DFT results

PtPdAuBi (F-43m, No. 216), Mg_Bi defect, 1 in 8 | r2SCAN meta-GGA | lattice constant a: 6.615 Å | mean distance from the doped site to its 8 nearest neighbours: 2.831 Å | change in volume per atom: -1.654 %
NiAs-type AlP (P6_3/mmc, No. 194), Mg_Al defect, 1 in 18 | r2SCAN meta-GGA | lattice constant a: 3.599 Å | lattice constant c: 5.723 Å | mean distance from the doped site to its 6 nearest neighbours: 2.572 Å | change in volume per atom: 0.756 %
W2MoGe2Si4 (Fmm2, No. 42) | r2SCAN meta-GGA | lattice constant a: 4.600 Å | lattice constant b: 7.932 Å | lattice constant c: 13.78 Å | density: 9.526 g/cm³ | mean distance to the nearest neighbour: 2.600 Å | mean distance from Mo to its 10 nearest neighbours: 2.641 Å
YPdTl (P31m) | r2SCAN meta-GGA | lattice constant a: 7.819 Å | lattice constant c: 3.762 Å
ThCl4 (I41/a) | HSE06 hybrid DFT | lattice constant a: 6.563 Å | lattice constant c: 12.88 Å | density: 4.475 g/cm³ | mean distance to the nearest neighbour: 2.773 Å | shortest distance between two atoms: 2.773 Å; vs observed: a = 6.408, c = 12.924 Å (α (tetragonal)), density = 4.64 g/cm³ (tetragonal)
Cs3SbTe3 (R3m, No. 160) | r2SCAN meta-GGA | lattice constant a: 12.24 Å | lattice constant c: 7.846 Å
ordered In0.25Ga0.75Se, ultrathin sheet | r2SCAN meta-GGA | lattice constant a: 3.829 Å | lattice constant b: 6.651 Å | height between the outermost atoms: 5.035 Å
RuNiCu2 (R3m) | DFT (PBEsol) | lattice constant a: 2.569 Å | lattice constant c: 24.73 Å | density: 10.11 g/cm³ | mean distance to the nearest neighbour: 2.504 Å | shortest distance between two atoms: 2.498 Å
Ag2ZnSiTe4 (I-42m, No. 121) | r2SCAN meta-GGA | lattice constant a: 6.083 Å | lattice constant c: 12.95 Å
Zr2AuAl2 (P4/mbm), Pd substituting for Au, 1 in 8 | r2SCAN meta-GGA | lattice constant a: 6.584 Å | lattice constant c: 4.324 Å | mean distance from the doped site to its 4 nearest neighbours: 2.496 Å | change in volume per atom: -0.235 %
La3Al2 (P4/mbm, No. 127), Ga_Al defect, 12.5% Ga | r2SCAN meta-GGA | lattice constant a: 8.116 Å | lattice constant c: 4.756 Å | change in volume per atom: -0.673 %
In3Ga3As4Sb2 (Pmm2, No. 25), Sn_Sb defect (next to 4 In), 1 in 4 | r2SCAN meta-GGA | lattice constant a: 4.223 Å | lattice constant b: 4.224 Å | lattice constant c: 18.54 Å | mean distance from the doped site to its 4 nearest neighbours: 2.777 Å | change in volume per atom: -0.220 %
Nb3Te (Pm-3n), In substituting for Nb, 1 in 24 | r2SCAN meta-GGA | lattice constant a: 5.295 Å | mean distance from the doped site to its 14 nearest neighbours: 3.122 Å | change in volume per atom: 1.525 %
PdCuBr6 (C2/m, No. 12) | r2SCAN+D3(BJ) | lattice constant a: 6.591 Å | lattice constant b: 10.78 Å | lattice constant c: 6.349 Å | density: 4.886 g/cm³ | mean distance to the nearest neighbour: 2.461 Å | β of the conventional cell: 102.0 °
NbS (P-6m2, No. 187), Se_S defect, 12.5% Se | r2SCAN meta-GGA | lattice constant a: 3.320 Å | lattice constant c: 3.340 Å | change in volume per atom: 1.988 %
tetragonal SrMoO4, Rb_Sr defect, 1 in 4 | r2SCAN meta-GGA | lattice constant a: 5.496 Å | lattice constant c: 12.15 Å | mean distance from the doped site to its 8 nearest neighbours: 2.775 Å | change in volume per atom: 4.236 %